DFT results

compound; space group; case; method; remark; result; observed
BaGe2PdRu; I-4m2, No. 119; -; r²SCAN; -; formation enthalpy -0.6 eV atom⁻¹; -
yttrium nickel borocarbide; I4/mmm, No. 139; -; r²SCAN; -; "volumetric mass density 6.183 g/cm³; mean distance to the closest neighbouring atom 1.854 angstrom; cell length a 3.518 angstrom; c lattice constant 10.41 angstrom; Ni–neighbour distance averaged over the 4 closest atoms 2.080 angstrom"; a = 3.53, c = 10.57 Å (body-centered tetragonal, single crystal, x-ray diffraction)
Ag4FeHf; F-43m, No. 216; -; SevenNet-0 (machine-learned potential); -; "Voigt–Reuss–Hill shear modulus 28.29 GPa; VRH-averaged elastic modulus E 79.35 GPa; elastic constant C11 169.5 GPa; elastic constant C12 118.4 GPa; elastic constant C44 30.30 GPa; highest Γ-point phonon frequency of the simulation cell 339.6 cm-1"; -
Y3Ru2Zn; P4/mmm; -; PET-OMAD-S (machine-learned potential); -; B_0 89 GPa; -
molybdenum; P6/mmm, No. 191; -; r²SCAN; -; "volumetric mass density 9.967 g/cm³; mean distance to the closest neighbouring atom 2.541 angstrom; cell length a 4.668 angstrom; c lattice constant 2.541 angstrom; Mo–neighbour distance averaged over the 11 closest atoms 2.848 angstrom"; Mo (bc cubic, Im-3m): density = 10.2 g/cm³ (293 K)
IrRhV2; Cmmm, No. 65; 1/1 superlattice; r²SCAN; -; Rh–neighbour distance averaged over the 13 closest atoms 2.724 angstrom; -
C2Cr2MoTa; Pm, No. 6; -; AM05; doubtful: it includes the strain energy of another functional's geometry; formation enthalpy -0.2 eV atom⁻¹; -
Cd2Ni2Pt2TiZr; P-4m2, No. 115; 2/2 superlattice; r²SCAN; -; mean density of states in a window of roughly ±0.4 eV centred on E_F 0.648 states/eV per atom; -
AgIn3La; I4mm, No. 107; -; HSE; -; "mean density of states in a window of roughly ±0.4 eV centred on E_F 0.250 states/eV per atom; highest Γ-point phonon frequency of the simulation cell 191.6 cm-1"; -
MnNNi; P2/m, No. 10; 1/1 superlattice; GGA-PBEsol; -; net magnetic moment μ 0.5 μB per atom; -
Al2IrPt; Fm-3m, No. 225; 1/1 superlattice; r²SCAN; -; volume 14 Å3/atom; -
NiSi4Ta2Zr; Pm, No. 6; -; DFT-LDA; doubtful: it includes the strain energy of another functional's geometry; formation enthalpy -0.5 eV atom⁻¹; -
AsBaCaCu2Sb; Pmma, No. 51; 1/1 superlattice; PET-OMat-S (machine-learned potential); -; Θ_D (elastic) 264.1 K; -
AlGaIn2Ta2Zr2; P4mm, No. 99; 2/2 superlattice; PET-OMAD-S (machine-learned potential); -; formation enthalpy -0.2 eV atom⁻¹; -
AlPd2; I4/mcm, No. 140; -; MACE-MPA-0 (machine-learned potential); -; formation enthalpy -0.7 eV atom⁻¹; -
NbTa; R-3m, No. 166; -; r²SCAN; -; mean density of states in a window of roughly ±0.4 eV centred on E_F 0.882 states/eV per atom; -